Computed values

Within AM05, NbTi5C6 [P-3m1] (+3% uniaxial strain along [0001], other dimensions held) is found to have a DOS near EF (about ±0.4 eV) of 0.237 states/eV per atom. dihafnium sulfide (Hf2S) [P63/mmc] was studied in MS-B86bl, where its volume per atom equals 19.2 A^3/atom. Within HISS+SOC, Zn3HgSeTe3 [Pmm2] is found to have a lowest optical-branch frequency at the BZ center (negative for an imaginary mode) of 34.73 1/cm. CdLiAs [P63mc] was studied in PBEsol (remark: without LO-TO splitting), where its highest phonon wavenumber at q = 0 (without LO–TO splitting) equals 274 1/cm. Al2GaScN4 [Cmmm] (biaxial ε∥ = +1%, (100) plane) was studied in r2SCAN, where its unit-cell parameter a equals 5.932 Å, its cell length b equals 8.508 Å, its lattice constant c equals 3.032 Å, its theoretical density equals 4.876 g cm⁻³, its mean NN distance equals 2.103 Å and its shortest Al–neighbor distance in the first coordination shell equals 2.121 Å. InScSr [P4/nmm] was studied in PBEsol (remark: doubtful), where its basal-plane resistivity due to electron-phonon scattering at 300 K equals 90.00 μΩ·cm, its ρc (phonon-limited, 300 K) equals 84.64 μΩ·cm, its electron-phonon coupling parameter equals 0.220 and its electron mean free path (EMFP) at 300 K equals 8.379 nm. Within LDA+SOC, Ta2LiNaS4 [P-3m1] is found to have a lowest optical-branch frequency at the BZ center (negative for an imaginary mode) of 47.37 1/cm. Experiment gives BaTe (Fm-3m) a = 6.986 Å (NaCl type) and a density of 5.13 g/cm³ (298 K). Within r2SCAN, B1 barium monotelluride is found to have a unit-cell parameter a of 7.066 Å, a theoretical density of 4.988 g cm⁻³, a mean NN distance of 3.533 Å and an average nearest-neighbor distance around Te (CN = 6) of 3.533 Å. Within r2SCAN, Ti5Zn [P4/mmm] is found to have a basal-plane resistivity due to electron-phonon scattering at 300 K of 70.61 μΩ·cm, a ρc (phonon-limited, 300 K) of 102.3 μΩ·cm, an electron-phonon coupling parameter of 1.143 and an electron mean free path (EMFP) at 300 K of 1.547 nm. Within TASK, K2CO3 [P63/mcm] is found to have a calculated smallest valence-to-conduction band gap at the same k-point of 6.764 eV. Within HSE06, Ru2B3 [P63/mmc] is found to have an enthalpy of formation of -0.45 eV per atom. Within optB88-vdW, Al3CuSc3Si2 [P-62m] (remark: doubtful: it includes the strain energy of another functional's geometry) is found to have an enthalpy of formation of -0.63 eV per atom.